Computed values

PET-OMat-S (machine-learned potential) gives Ni₃ZnO₄ in Pm-3n a V/N of 10 Å^3/atom.
SevenNet-0+D3(BJ) (machine-learned potential) gives ordered SbTe₀.₅Se₀.₅ in P3m1 a V/N of 29 Å^3/atom.
PET-OMat-S (machine-learned potential) gives Hg₂ZnTe₃ in C2 ((100)-plane biaxial strain: -2%) a V/N of 31 Å^3/atom.
GGA-PBEsol gives Mg₄GeSiO₈ in P3m1 a V/N of 11 Å^3/atom.
PET-MAD-S 1.6 (machine-learned potential) gives ordered Sc₀.₅Al₀.₅N in Pna2₁ (under 9 GPa pressure) a V/N of 11 Å^3/atom.
MACE-MPA-0 (machine-learned potential) gives HfRuSi in F-43m (at 16 GPa) a V/N of 17 Å^3/atom.
SevenNet-l3i5 (machine-learned potential) gives MgZnAl₄O₈ in Cm ((001)-plane biaxial strain: +0.75%) a V/N of 10 Å^3/atom.
r²SCAN gives Zn₂SnGeO₆ in R3 ((0001)-plane biaxial strain: +1%) a V/N of 10 Å^3/atom.